mBJ predicts that orthorhombic O2 Si1 (Ama2, #40) (pressure: 4 GPa) has an electron effective mass of 0.62 electron masses. As measured, O2 Si1 (amorphous) has an electron mass of 0.5 m_e (film, tunnelling effective mass, thermally grown thin oxide, Fowler-Nordheim tunnelling).
r2SCAN gives rhombohedral Al1 Cd1 P1 S1 (R3m, #160) an electron effective mass of 0.20 electron masses.
r2SCAN+D3(BJ) predicts that trigonal Br2 Ge1 La2 (P-3m1, #164) ([1-100], [11-20] shear strain component = +1.12%) (remark: doubtful) has an electron effective mass of 0.36 electron masses.
TASK predicts that trigonal Mg2 Pb1 Se2 Sn1 Te2 (P3m1, #156) (under biaxial strain of -2% in the (0001) plane) has an electron effective mass of 0.47 electron masses.